First-principles data

At the DFT (PBE) level, Cs2TaCl6 (Fm-3m) shows a density of states within about 0.2 eV of the Fermi energy of 1.010 states/eV per atom.
At the r2SCAN meta-GGA level, ZrPtSi2(010) surface (No. 26) (6.9 Å film) shows an E_vac − E_F of 2.99 eV.
According to MACE-MPA-0 (machine-learned potential), the (11-20) surface of NaInSe2 (R-3m) (6.0 Å film) has an E_surf of 0.41 J/m^2.
According to DFT-LDA, a sheet of ZrVSe2Te2 (Pm) (2 layers) has a density of states within about 0.2 eV of the Fermi energy of 0.608 states/eV per atom, an electron spin polarization in an energy window around E_F of 53.64 % and a largest on-site spin moment of 1.058 Bohr magnetons.